Simulation summary

| Compound | System | Method | Remark | Ru 3d5/2 core-level binding energy relative to EF (calibrated against one experimental peak) [eV] | ΔBE(Ru 3d5/2) vs. the substrate peak [eV] |
|---|---|---|---|---|---|
| clean Ru(0001) | surface Ru atom (bonded to 9 Ru, and to Cl of the adsorbate; level with the adsorbate-free surface's top heavy atom) beside intact adsorbed HCl, coverage = 0.99/nm2 | RPBE ΔSCF on r²SCAN+rVV10 geometries | at best metastable, as a reacted form is lower | 279.72 | -0.27 |